Simulation summary

ScRhCuSi2 (I-4m2) / DFT (r2SCAN) / electric field gradient Vzz at Sc 0.56 ×10²¹ V/m² / asymmetry parameter of the electric field gradient at Sc 0.00 / Sc quadrupolar coupling constant CQ (absolute value) 2.99 MHz / highest nuclear quadrupole resonance frequency of scandium 0.640 MHz / electric field gradient Vzz at Rh -2.29 ×10²¹ V/m² / asymmetry parameter of the electric field gradient at Rh 0.00